When monoclinic KInP2S7 (C2, No. 5) (0.5 GPa) is calculated with evGW@r²SCAN, the calculated Eg^dir is 4.164 eV.
When tetragonal gold gallium sulfide AuGaS2 (I-42d, No. 122) is calculated with MN12-SX, the calculated Eg^dir is 0.972 eV and the hole eff. mass (directional harmonic avg.) is 0.329 m_e.